We ran HSE06 hybrid DFT on Hf on Si's site near the interface of HfO2 on Si(001) (1.3 Å into the Si from interface 2, the lower (001) face of Si against HfO2, at a site bonded to 4 Si) (remark: one site in one model; includes a wider rearrangement of the stack; its depth differs with its charge) and found that its U_eff = E(q+1) + E(q−1) − 2E(q) at q = 0 is 1.12 eV.
We ran r2SCAN+rVV10 on rev-vdW-DF2 geometries on an ordered monolayer of the phosphonic acid C8H19O3P (R-PO(OH)2 → RPO3H* + H*, R = octyl, H* on a surface anion) on bare (11̄02) surface of α-Al₂O₃ (molecules packed at 2.74 per nm², 2 to a cell) (remark: this kind of calculation missed its lab check; such changes were mostly too negative; protons moved, so the layer isn't quite the equation's product) and found that its work function change upon coating (vacuum level shift, no band bending) is -0.20 eV.
When the removal of one surface atom as Mo(g) on initially bare Mo(100), after adsorbing 15.2 H per nm² (0.79 nm² cell) is calculated with r2SCAN+rVV10 (remark: not checked against measurements; an upper bound; r2SCAN+rVV10's magnetism here may be an artefact), the removal energy of the most easily removed site found, with surface species providing any ligands is 6.60 eV.
When a Ga atom (bonded to 4 O; 2.68 Å from the defect) at interstitial H (charge -1; as a hydroxyl; nearest metals Zn at 2.3 Å, Zn at 2.4 Å, In at 2.6 Å, Ga at 2.6 Å and Ga at 2.7 Å) in amorphous indium gallium zinc oxide with an atomic ratio of In:Ga:Zn = 2:3:1 is calculated with LAK on r2SCAN geometries (remark: such values missed their lab check; a learned potential made the glass; metals trap two of the electrons, and in HSE06 such forms are almost never as stable as charge +1; includes a lasting rearrangement of the glass), the quadrupole interaction constant C_Q of the ⁷¹Ga nucleus is 8.5 MHz.
When interstitial O near the interface of amorphous HfO2 on amorphous SiO2 (5.3 Å into the amorphous HfO2 from interface 1, bonded to 2 O at charge +2, bonded to 3 Hf at charge -2, Fermi level at the VBM of amorphous HfO2, against O2 molecules) is calculated with r2SCAN meta-GGA (remark: one site in one model; the defect moves or rebonds away from this site; not checked against measurements), the defect formation energy E_f for q = -2 is 2.86 eV.
When the reaction AlH3(N(CH3)3)* → AlH2(N(CH3)3)* + H* on Al-terminated Al3Ti(110) precovered with 3.6 N(CH3)2 per nm² (1.4 nm² cell) is calculated with harmonic transition-state theory on optB88-vdW//rev-vdW-DF2 (remark: the same calculation in rev-vdW-DF2 missed its lab check on clean surfaces' barriers; an adsorbed state may be short-lived; it may split as it lands; the layer rearranges into a higher form than its reference, and a lower one may exist; may be too fast, as any rise to the separated fragments isn't counted), the log10 of the forward rate constant in s⁻¹ at 200 °C is 5.9, the log10 of the forward rate constant in s⁻¹ at 300 °C is 6.9 and the log10 of the forward rate constant in s⁻¹ at 400 °C is 7.5.
When the complex of two manganese atoms replacing two iridium atoms in Ir [Fm3̄m] (AFM pair configuration, d = 4.72 Å vs 4.72 Å on the ideal lattice, 2 host neighbors in common, 108-site cell) is calculated with RPBE on rescaled r2SCAN geometries (remark: the same calculation in r2SCAN missed its lab check on indium's pairs in Cu and Ag), the binding energy (positive for attraction) is -0.013 eV.
We ran harmonic transition-state theory on optB88-vdW//rev-vdW-DF2 on the Ni(CH₂CHCH₂)* + H* → Ni* + CH₃CHCH₂* step on the Al-terminated (100) facet of NiAl (remark: the same calculation in rev-vdW-DF2 missed its lab check on barriers) and found that its log10(k_rev/s⁻¹) at 300 °C, per site at unit coverages is 3.5.
When gaseous PFCl2 (name: dichlorofluorophosphine) is calculated with G0W0@ωB97X-D3(BJ)//ωB97X-D3(BJ) (remark: not checked against measurements), the binding energy of occupied level 9, counted from the highest, with levels of like energy grouped is 21.0 eV, the binding energy of occupied level 10, counted from the highest, with levels of like energy grouped is 25.7 eV, the binding energy of occupied level 11, counted from the highest, with levels of like energy grouped is 27.1 eV and the binding energy of occupied level 12, counted from the highest, with levels of like energy grouped is 38.5 eV.
When an In atom (neighbours O at 2.16, 2.16, 2.24, 2.25 and 2.34 Å; H at 1.87 Å; nearest metal Zn at 3.15 Å; 1.87 Å from the defect) at an O vacancy holding two H (charge 0; as two H on metals; the missing O was bonded to 3 In; nearest metals In at 1.8 Å, In at 2.2 Å, In at 2.3 Å, In at 3.1 Å and In at 3.3 Å) in a-In-Zn-O (cation ratio In:Zn = 5:1) is calculated with r2SCAN meta-GGA (remark: such values missed their lab check, which had only other elements; a learned potential made the glass; includes a lasting rearrangement of the glass), the ¹¹⁵In NMR quadrupolar coupling parameter C_Q is 177 MHz and the asymmetry ηQ of the quadrupole coupling tensor is 0.35.
We ran r2SCAN meta-GGA on Ni diffusing by the vacancy mechanism in TiSi₂ [Cmcm] (replacing titanium, paired with a titanium vacancy, with a < c < b) (remark: this method missed its lab check) and found that its Q at fixed vacancy concentration is 3.74 eV.
When a Ga atom (bonded to 4 O; 3.84 Å from the defect) at interstitial H (charge +1; as a hydroxyl; nearest metals In at 2.5 Å, Ga at 2.7 Å, In at 2.7 Å, In at 2.8 Å and Ga at 2.9 Å) in amorphous In-Ga oxide (In:Ga = 1:1) is calculated with LAK on r2SCAN geometries (remark: such values missed their lab check; a learned potential made the glass), the quadrupole interaction constant C_Q of the ⁷¹Ga nucleus is -16.7 MHz.
We ran LAK on r2SCAN geometries on an O atom (bonded to 3 Ga at 1.87 to 1.92 Å) (the lower in coupling of 2 such) in a-Ga-Zn-O (cation ratio Ga:Zn = 2:1) (non-defective cell, melt-quench realization 7) (remark: such values missed their lab check; a learned potential made the glass) and found that its ¹⁷O quadrupolar coupling constant C_Q is 5.11 MHz.
When an Cr adatom on monolayer 1H-MoS₂ (free-standing, one S vacancy in the upper face) under 6% biaxial tension is calculated with HSE06+rVV10 on r2SCAN+rVV10 geometries (remark: not checked against measurements; from below, a trap on the path costs more to leave), the out-of-plane diffusion barrier across the sheet from the top side, from the landing site is 0.84 eV and the activation energy for passing through the sheet from below, starting from the landing site is 0.57 eV.
When the vacancy–Sc complex (Vac_Mg–Sc_Mg) in MgO (charge +2, spin 3/2, about C2v symmetry, nucleus: O with 5 Mg at 2.09 to 2.20 Å, 2.97 Å from the atom with the most spin, mean of 2 alike) is calculated with HSE06 hybrid DFT, the isotropic ¹⁷O hyperfine constant A_iso is -14.5 MHz, the electron–nuclear dipolar coupling constant T for ¹⁷O (A∥ = A_iso + 2T) is -26.4 MHz, the CQ(¹⁷O) is -9.62 MHz, the asymmetry of the EFG tensor is 0.07, the local spin population from Voronoi analysis is 0.543 electrons and the integrated s spin density inside the atomic PAW sphere is 0.010 electrons.
We ran HSE06-D3(BJ)//r2SCAN+rVV10 on the reaction N-H* + N-Zr(C5H5)(NMe2)2* → (N)2Zr(C5H5)(NMe2)* + HNMe2 (later ligand exchange; following N-H* + ZrCp(NMe2)3 → N-Zr(C5H5)(NMe2)2* + HNMe2; the grafted Zr is bonded to one NH of the surface) on β-Si₃N₄(0001) surface with 6.0 NH₂/nm² and 6.0 NH/nm² (simulation cell of area 1.50 nm²) (remark: r2SCAN+rVV10 missed its lab check on barriers; may be largely strain) and found that its Ea is 0.83 eV and its E(TS) − E(adsorbed products) is 0.95 eV.
When a substrate-free ZrO₂ film with a thickness of 6 cation layers, cut parallel to the (111) plane of the polar Pca21 crystal (polar c axis, 1 OH⁻ and 1 H⁺ on the positive and negative faces respectively, doping 1 Sr_Zr and 1 O vacancy per 46 Å², dopants at the negative-face surface cation layer) is calculated with r2SCAN on r2SCAN+rVV10 geometries (remark: not checked against measurements; includes a lasting rearrangement of the host; sensitive to the arrangement of H), the doping-induced change in the vacuum level difference (positive polar surface minus negative polar surface) is 0.78 eV.
When Br migration by the interstitial mechanism in TiAlN2 [I41/amd] (at rest Br takes a site of N and pushes that atom out, in the fastest direction, within the (001) plane, under 1 bar each of HBr and H2, as if the solution stayed dilute and no compound formed) is calculated with r2SCAN + harmonic transition-state theory (remark: not checked against measurements; the small cell strains the interstitial, raising its energy; the small cell strains the saddle, raising its energy; one saddle of the network is mostly a move of host atoms, with an assumed prefactor; a lower path may have been missed), the common logarithm of the permeability coefficient in atoms per metre per second at 100 °C is -182.3, the common logarithm of the permeability coefficient in atoms per metre per second at 400 °C is -93.9 and the common logarithm of the permeability coefficient in atoms per metre per second at 800 °C is -52.8.
When the gas-phase reaction WOF₄ + SiH₃N(CH₃)₂ → WO(N(CH₃)₂)F₃ + SiH₃F is calculated with r2SCAN-D4//ωB97X-D3(BJ) (remark: not checked against measurements), the enthalpy change from reactants to products at 298 K is -51.2 kJ/mol.
We ran r2SCAN meta-GGA on Co [P6₃/mmc] (under (0001)[11̄00] shear, all other stress components relaxed) and found that its true shear stress τ at γ = 1.4% is 1.29 GPa, its true shear stress τ at γ = 2.4% is 1.55 GPa, its true shear stress τ at γ = 3.5% is 2.12 GPa, its true shear stress τ at γ = 5.2% is 2.93 GPa, its true shear stress τ at γ = 6.1% is 3.27 GPa and its true shear stress τ at γ = 7% is 3.54 GPa.
We ran HSE06 hybrid DFT on the vacancy–Lu complex (Vac_O–Lu_Hf) in monoclinic HfO₂ (charge 0, spin 1/2, on the O site with 3 Hf at a mean 2.08 Å, about C1 symmetry, nucleus: Lu with 6 O at 2.13 to 2.27 Å, part of the defect, 4.05 Å from the atom with the most spin) (remark: the isotropic part lacks core polarization) and found that its smallest-magnitude principal ¹⁷⁵Lu hyperfine value is 261 MHz, its principal ¹⁷⁵Lu hyperfine value (middle in size) is 266 MHz and its principal ¹⁷⁵Lu hyperfine value (largest in size) is 336 MHz.
We ran r2SCAN+rVV10 on rev-vdW-DF2 geometries on an ordered monolayer of the carboxylic acid C8H8O2 (R-COOH → RCOO* + ½ H2, R = benzyl) on clean Cu(100) (molecules packed at 4.51 per nm², 2 to a cell) (remark: this kind of calculation missed its lab check; such changes were mostly too negative) and found that its work-function modification Δϕ due to the coating is -0.68 eV.
We ran PBE0-D3(BJ)//ωB97X-D3(BJ) on gaseous V(NtBu)Cl3 (name: (tert-butylimido)trichlorovanadium) (remark: not checked against measurements; the ion is at best metastable) and found that its first adiabatic ionization energy is 9.42 eV.
When the Fe–Cl complex (Fe_Ga–Cl_O) in β-Ga₂O₃ (charge +1, spin 5/2, on the O site with 3 Ga at a mean 1.91 Å and the Ga site with 6 O at a mean 2.00 Å, about C1 symmetry, nucleus: Fe with 5 O at 1.93 to 2.13 Å and 1 Cl at 2.40 Å, part of the defect and with the most spin) is calculated with DD-PBE0 on HSE06 geometries, the local spin population from Voronoi analysis is 4.289 electrons.